Simulation summary

At the r²SCAN+D3(BJ) level, a W dopant on a Ta site (WTa) in barium tantalum oxide (Ba3Ta2O8) (space group R-3m, #166) (1 in every 4 substituted) shows a substitution energy E_sub of 3.9 eV.